HSE06 hybrid DFT predicts that an Al dopant on a Si site paired with interstitial Cu (Al$_{\mathrm{Si}}$–Cu$_{\mathrm{i}}$) in alpha-quartz SiO$_2$ (charge -1, spin 1/2, about C2 symmetry, nucleus: Cu with 2 O at 2.07 Å and 1 Si at 2.30 Å, part of the defect and with the most spin) (remark: transition-metal guests' couplings missed their lab check; this charge is never the stable one; much of the isotropic part may be the PAW potential's error; the orbital term is left out, and may be large) has an isotropic ⁶³Cu hyperfine coupling a of 3176 MHz. PBEsol on HSE06 geometries gives a Cu dopant on an Al site (CuAl) in sapphire (Al$_2$O$_3$) (charge 0, spin 1, about C3 symmetry, nucleus: Cu with 6 O at 1.93 to 2.00 Å, part of the defect and with the most spin) (remark: transition-metal guests' couplings missed their lab check; much of the isotropic part may be the PAW potential's error; the orbital term is left out, and may be large) an isotropic ⁶³Cu hyperfine coupling a of -180 MHz.